Ra-Sn compound Ra<sub>2</sub>Sn (Pnma) by r2SCAN meta-GGA → K<sub>0</sub> 20 GPa
Mg<sub>2</sub>OF<sub>2</sub> (R-3m) by r2SCAN+rVV10 → magnetic moment 0.0 Bohr magnetons per atom
CaB<sub>4</sub> (calcium tetraboride) (P4/mbm) by r2SCAN meta-GGA → density ρ 2.65 g/cc, signed distance to the hull of all other phases (positive above) -19 meV atom⁻¹, atomisation energy per atom 5.84 eV/atom, D(E<sub>F</sub>) 0.13 per eV per atom
Mo2AlGe3 (P1) by r2SCAN meta-GGA → elastic shear modulus 130 GPa, Young's modulus 313 GPa
ZrMo2O5 (P-1) by r2SCAN meta-GGA → density ρ 6.62 g/cc, signed distance to the hull of all other phases (positive above) 44 meV atom⁻¹, atomisation energy per atom 6.44 eV/atom
PoTeSe (P3m1) by rev-vdW-DF2 → density ρ 7.30 g/cc, signed distance to the hull of all other phases (positive above) -24 meV atom⁻¹
Mn-Pd compound Mn<sub>5</sub>Pd<sub>3</sub> (Cmmm) by r2SCAN, by a search for non-collinear orders → net magnetic moment (non-collinear calculation) 3.07 μB per formula unit
V2MoO5 (Cc) by r2SCAN+U → volume 11 A^3/atom